compound & symmetry & case & theory & remark & result & measured \\
\hline
BaSrAl4O8 & P1 & - & DFT (LDA) & - & average electron effective mass 0.42 mₑ & - \\
In2Al5GaTe3SeS4 & Cm & - & DFT (LDA) & doubtful: it includes the strain energy of another functional's geometry & mixing energy relative to In2Al5GaTe4S4 and In2Al5GaSe4S4 in the Cm structure 5.269 meV per atom & - \\
V10Mn & C2/m & (001) slab, 4.9 Å film & DFT-PBEsol & - & density of states within about 0.2 eV of the Fermi energy 1.447 states/eV per atom; spin polarisation in the vicinity of the Fermi level -5.95 %; maximum spin magnetic moment on a single atom 0.776 μ_B & - \\
InGaAl3As5 & Cm & neutral V_{As} (site 2 of 5), 30-atom cell & DFT-r2SCAN & doubtful & computed maximum gap around the Fermi energy 0.733 eV & - \\
TaPd2 & Immm & Ti_{Ta}, 1 in 9 & DFT-r2SCAN & - & unit-cell parameter a 2.896 Å; b-axis lattice constant 3.797 Å; c 8.457 Å; ⟨d⟩ from the doped site to its 12 NNs 2.793 Å; ΔV_atom/V_atom -0.230 % & - \\
InBr2 & Pnna & Pb_{In} (4-fold site), 1 in 16 & DFT-PBEsol & - & energy of substitution 1.12 eV & - \\
Ca3MgGe8O20 & Pm & - & DFT-HSE06 & - & computed band-gap energy 4.69 eV & - \\
Mn2CoSi & Pmmm & Sb_{Si}, 1 in 8 & EV93 & doubtful & density of states within about 0.4 eV of the Fermi energy 0.576 states/eV per atom; spin polarisation in the vicinity of the Fermi level 80.53 %; M_tot per cell 25.02 μ_B; maximum spin magnetic moment on a single atom 3.020 μ_B & - \\
rock-salt TaC & - & - & DFT-r2SCAN & - & unit-cell parameter a 4.469 Å; mass per unit volume 14.36 g/cc; mean nearest-neighbour distance 2.234 Å; mean bond length at the Ta site for 6-fold coordination 2.234 Å & a = 4.46 Å (fcc), density = 14.4 g/cm³ (X-ray) \\
Co3AgCu2 & P3m1 & (11-20) surface, 5.1 Å film & PET-OMat-S (machine-learned potential) & - & surface energy 1.59 J m⁻² & - \\
Rh & R-3m & (0001) slab, 6.5 Å film & rMS-RPBEl & - & computed band-gap energy 0.00 eV & bulk Rh (Fm-3m): band gap = 0 eV (a metal, no gap) \\
BaMg8Al4 & I4/mmm & neutral Mg vacancy (10-fold site), 52-atom cell, from the pure elements & r2SCAN+D3(BJ)+SOC & doubtful: it includes the strain energy of another functional's geometry & formation energy E_f 1.07 eV & - \\
Ge5Te6 & C2/m & Sb_{Ge} (site 2 of 3), 1 in 15 & PET-OMat-S (machine-learned potential) & doubtful: it includes the strain energy of another functional's geometry & energy of substitution -0.31 eV & - \\
Ru2PtNiAl4 & P4/mmm & (110) slab, 8.5 Å film & HSE12 & - & density of states within about 0.2 eV of the Fermi energy 0.242 states/eV per atom & - \\
NaZrS2 & R-3m & (11-20) slab, 5.4 Å film & DFT-r2SCAN & - & mean nearest-neighbour distance 2.582 Å; geometric slab thickness excluding atomic radii 4.063 Å; closest atom–atom distance 2.487 Å & - \\
AuCu5 & Cmmm & (100) surface, 11.0 Å film & DFT-r2SCAN & - & surface energy 1.57 J m⁻² & - \\
Sr3InAlSi2 & Imm2 & (100) slab, 8.5 Å film & HSE12 & - & density of states within about 0.2 eV of the Fermi energy 0.219 states/eV per atom & - \\
Hf4TiS10 & P-3m1 & Nb substituting for Ti, 1 in 4 & rVV10 & - & computed energy of the lowest unoccupied state relative to the highest occupied state 0.000 eV & - \\
TaMoReS6 & - & neutral S vacancy (next to 1 Re and 2 Ta) in a sheet, 27-atom cell, from the pure elements & DFT-r2SCAN & - & formation energy E_f 2.85 eV & - \\
PtAl3InGa & I212121 & - & DFT-PBEsol & - & bulk modulus K 92 GPa & - \\
Lu2O2Se & P63/mmc & (11-20) slab, 3.7 Å film & vdW-DF-cx & - & ionisation energy 5.66 eV & - \\
Ni6CoPt & P-6m2 & - & r2SCAN+rVV10 & doubtful: it includes the strain energy of another functional's geometry & formation enthalpy 0.01 eV per atom & - \\
MgZn5GeO8 & Immm & - & DFT-r2SCAN & - & formation enthalpy -1.79 eV per atom & - \\
Ca4Cu6AlInSn8 & I-42m & - & DFT-r2SCAN & - & density of states within about 0.4 eV of the Fermi energy 0.252 states/eV per atom; mixing energy relative to Ca2Cu3AlSn4 and Ca2Cu3InSn4 in the P-4m2 structure -1.237 meV per atom & - \\
Y2RuAgC & P4/mmm & N_{C}, 1 in 6 & DFT-r2SCAN & - & unit-cell parameter a 4.973 Å; c 3.870 Å; ⟨d⟩ from the doped site to its 2 NNs 1.969 Å; ΔV_atom/V_atom -0.704 % & - \\
Cs3RbAu2P2 & Pm & neutral P vacancy (6-fold site), 32-atom cell & DFT-r2SCAN & - & mean outward relaxation of the nearest neighbours around the defect -0.126 Å; maximum atomic displacement in the host lattice 0.363 Å & - \\
SrAuP & Cmc21 & (100) slab, 12.0 Å film & DFT-r2SCAN & - & ionisation energy 4.22 eV & - \\
In3Al5PAs7 & Cm & neutral Al_{As} (site 7 of 7), 48-atom cell, from the pure elements & DFT (LDA) & doubtful: it includes the strain energy of another functional's geometry & formation energy E_f 3.50 eV & - \\
MoSSe & R3m & sheet, 4 layers & DFT (LDA) & - & computed lowest direct bandgap 1.532 eV & - \\
Na2LiCoH6 & P-3m1 & (11-20) slab, 7.5 Å film & HISS & - & ionisation energy 6.69 eV & - \\
Mg3YSc3 & P63/m & (0001) slab, 10.5 Å film & DFT-HSE06 & - & computed band-gap energy 0.00 eV & - \\
Y6RuSb2 & P-62m & - & r2SCAN+SOC & - & computed band-gap energy 0.00 eV & - \\